Computed values

r2SCAN+rVV10 gives a loss peak (mostly the antisymmetric C-H stretch of CH3 bonded to Al) in the infrared difference spectrum (after less before, reacting groups only, field normal to the surface, 20 cm-1 line width) of the step AlMe2* → AlMe* + Me* (earlier: AlMe3 monomer dissociates at its bond to Me) on bare amorphous InGaZnO₄ (1.2 nm² surface cell) (remark: not checked against measurements; one small patch, and a learned potential made the glass; the product may have lower forms) an infrared intensity lost (per cell, as that of one line of the same height) of 10 km/mol.
r2SCAN+rVV10 predicts that a loss peak (mostly the antisymmetric C-H stretch of CH3 bonded to Si) in the infrared difference spectrum (after less before, reacting groups only, field normal to the surface, 20 cm-1 line width) of the step O-SiMe3* + WF6 → O-WF5* + SiMe3F (earlier: SiMe3(NMe2) binds at O-H and loses NMe2 as HNMe2) on alpha-cristobalite SiO₂ (101) surface carrying 4.9 × 10¹⁴ single silanols/cm² (1.6 nm² surface cell) (remark: not checked against measurements; the product may have lower forms) has an infrared intensity lost (per cell, as that of one line of the same height) of 16 km/mol.